Calculated properties

When Y on Hf's site (2.9 Å into the monoclinic HfO2(001) from the electrode's outer plane; nearest its centre are Y at 0.0 Å, O at 2.2 Å and O at 2.2 Å) in a stack of Ti<sub>3</sub>AlC(001)/m-HfO<sub>2</sub>(001)/Ti<sub>3</sub>AlC(001) stack is calculated with PBEsol on r2SCAN geometries (remark: atoms' shifts narrowly missed their lab check; one small model of the interface; the stack's own moments are left out), the initial-state Hf 4f BE shift due to the defect for the atom with the higher of 2 distinct values 3.4 Å from its center is -0.06 eV, the initial-state Al 2p BE with the defect minus that without it, for one atom 3.4 Å from the defect center is -0.06 eV, the initial-state Hf 4f BE with the defect minus that without it, for one atom 3.5 Å from the defect center is -0.12 eV, the initial-state Hf 4f BE with the defect minus that without it, for one atom 3.6 Å from the defect center is -0.10 eV, the initial-state Hf 4f BE with the defect minus that without it, for one atom 3.7 Å from the defect center is 0.00 eV and the initial-state O 1s BE with the defect minus that without it, for one atom 3.7 Å from the defect center is -0.02 eV.
When an O vacancy (charge 0; 5.7 Å into the amorphous HfSiO4 from the interface; nearest its centre are Si at 1.2 Å, Si at 1.3 Å and O at 2.2 Å) in a stack of HfSiO<sub>4</sub> on (001) silicon is calculated with PBEsol on HSE06 geometries (remark: atoms' shifts narrowly missed their lab check; one small model of the interface), the initial-state Hf 4f BE with the defect minus that without it, for one atom 3.7 Å from the defect center is 0.08 eV, the initial-state Hf 4f BE with the defect minus that without it, for one atom 3.8 Å from the defect center is 0.02 eV, the initial-state O 1s BE with the defect minus that without it, for one atom 4.0 Å from the defect center is -0.03 eV and the initial-state Hf 4f BE with the defect minus that without it, for one atom 4.0 Å from the defect center is 0.01 eV.